First-principles data

We ran DD-PBE0 on HSE06 geometries on the Cr_B defect in boron nitride (F-43m) (charge -2, spin 5/2, about Td symmetry) and found that its integrated spin density summed over all B sites is 0.70 electrons, its integrated spin density summed over all Cr sites is 3.65 electrons and its integrated spin density summed over all N sites is 0.65 electrons.